DFT results

Mg2IrAu intermetallic (P4/mmm); r²SCAN; maximum ρλ over the transport axes: 16.1 ×10⁻¹⁶ Ω m²
RhPtAgIn (F-43m); r²SCAN; Rh 4d orbital occupancy per atom: 8.6; occupied Rh 4d band centre relative to EF: -1.65 eV; Pt 5d orbital occupancy per atom: 9.1; occupied Pt 5d band centre relative to EF: -2.89 eV; Ag 4d orbital occupancy per atom: 9.8; occupied Ag 4d band centre relative to EF: -4.49 eV
CsYTe3O8 (R-3); r²SCAN; electron band mass: 3.80 mₑ
MnCoGa intermetallic (I4mm); r²SCAN; formation energy per atom: -0.3 eV per atom